DFT results

Within HSE06-D3(BJ)//r²SCAN+rVV10, the etch step (*CH2)(*O)2SiF + HF(g) + NH3(g) → (*CH2)(*O)SiF2 + *OH + NH3(g) (HF breaking the Si-O back bond, with NH3 as the proton's relay; CH2 in place of one of the site's O neighbours) on α-cristobalite SiO2(101) surface with 4.9 single silanols/nm² (periodic slab with a lateral area of 1.63 nm²) (remark: r2SCAN+rVV10 missed its lab check on barriers; a better way to the gas may need less; a higher saddle may lie on the way; a proton is already shared or passed in the adsorbed state) is found to have an overall activation energy (maximum energy rise from any state to any later state, desorption included) of 2.04 eV.
Within r²SCAN+rVV10 on rescaled rev-vdW-DF2 geometries, inward diffusion of N at the Si-terminated C49-TiSi2(021) surface (axes a < c < b, the most weakly bound atom of an adsorbed layer of 4.9 N atoms/nm² (4 per cell), with the others left on the surface, from its most stable site on the surface to that up to 2.37 Å deep) (remark: not checked against measurements; the real surface would probably be partly covered by its own adatoms) is found to have an overall activation energy (no ZPE) of 1.60 eV.
Within RPBE//r²SCAN+rVV10, the etch step (*C)3Si• + CF3I(g) → (*C)3SiI + CF3(g) (the dangling bond taking I from CF3I) on H-terminated 4H-SiC(0001) (one H per surface Si atom) (periodic slab with a lateral area of 0.98 nm²) (remark: r2SCAN+rVV10 missed its lab check on barriers; no saddle was found; on the hexagonally stacked one of this polytype's two terraces; semilocal DFT tends to lower or remove radicals' barriers) is found to have an overall activation energy (maximum energy rise from any state to any later state, desorption included) of 0.00 eV.
The ligand transfer F* + BBr3 → Br* + BFBr2, which hands Br to the added Al atom (originally bonded to 5 F) on α-AlF3(01-12) decorated with a single added AlF3 unit (lateral cell area of 1.92 nm²) was studied in r²SCAN+rVV10 (remark: this method missed its lab check on barriers; a more strongly bound state lies off this path; the barrier may be largely the molecule's release from another site), where its overall energy barrier, desorption included (largest energy rise from any state to any later state) equals 0.88 eV.
P diffusion into the Si-terminated hexagonal MoSi2(10-11) surface (1.4 phosphorus atoms nm⁻², surface to subsurface (depth ≤ 2.15 Å), most stable site in each region) was studied in BEEF-vdW on rescaled rev-vdW-DF2 geometries (remark: not checked against measurements; the saddle leads to a state with a displaced host atom), where its overall activation energy (no ZPE) equals 4.61 eV.
inward O diffusion at stepped Rh(211) (O overlayer of areal density 9.9 nm⁻² (7 atoms per cell), most weakly held atom penetrating from its optimal site on the surface to its optimal site no more than 2.15 Å beneath it, remainder left adsorbed) was studied in RPBE on rescaled rev-vdW-DF2 geometries (remark: not checked against measurements; the saddle leads to a state with another adatom moved), where its overall activation energy (no ZPE) equals 1.38 eV.
Within BEEF-vdW on rescaled rev-vdW-DF2 geometries, subsurface F migration toward the (111) surface of Mo (surface coverage of 5.8 F atoms per nm², 3 per supercell, most weakly adsorbed atom going from its most favorable site no deeper than 2.15 Å to its most favorable surface site, the rest left on the surface) (remark: not checked against measurements; a lower route may have been missed) is found to have an overall activation energy (no ZPE) of 0.21 eV.
The reaction O-H* + SiMe3(OMe) → O-SiMe3* + MeOH (first ligand exchange) on hydroxylated α-Al2O3(0001), with 15.3 bridging OH per nm² (1.37 nm² cell) was studied in HSE06-D3(BJ)//r²SCAN+rVV10 (remark: r2SCAN+rVV10 missed its lab check on barriers; the path ends above the lowest product, and the step's own rise may be far lower), where its overall activation energy, largest rise from any state to a later one, with desorption included equals 2.24 eV.
The ligand transfer F* + TiCl4 → Cl* + TiFCl3, which hands Cl to a top Hf atom (originally bonded to 5 F and 3 O; already with 2 Cl in place of as many F; already 2.8 Å from its original site) on fluorinated monoclinic HfO2(-111), with 18.3 F per nm² (1.31 nm² cell) was studied in RPBE//r²SCAN+rVV10 (remark: r2SCAN+rVV10 missed its lab check on barriers; a higher saddle may lie on the way; a ligand has nearly transferred in the adsorbed state; a lower path may exist; a more strongly bound state lies off this path; includes a rearrangement after desorption; the barrier may be largely the molecule's release from another site; the starting surface has a lower form; the surface is metastable, as it has a lower form), where its overall energy barrier, desorption included (largest energy rise from any state to any later state) equals 2.27 eV.
Within r²SCAN+rVV10 on rescaled rev-vdW-DF2 geometries, F migration toward the interior of NiSi at its Ni/Si-terminated (010) facet (b<a<c, 1.7 F/nm², from the preferred site on the surface down to the preferred site no deeper than 2.15 Å) (remark: not checked against measurements; the saddle leads to a state with a displaced host atom) is found to have an overall activation energy (no ZPE) of 4.10 eV.
inward diffusion of P at the Pd(111) surface (1.7 P atoms/nm², from its most stable site up to 2.15 Å deep to that 2.15 to 4.3 Å deep) was studied in BEEF-vdW on rescaled rev-vdW-DF2 geometries (remark: not checked against measurements), where its overall activation energy (no ZPE) equals 2.80 eV.